Formula; Space group; Theory; Calculated band gap [eV]
Hf2(CN2)N2; P-3m1; DD-RSH-CAM with spin-orbit coupling; 4.00
Mg3Ag3Ga8 intermetallic; Pm-3m; r²SCAN; 0.00
ScSeS; C2/m; r2SCAN+rVV10; 1.22
InO (indium oxide); I4/mmm; r2SCANh; 1.71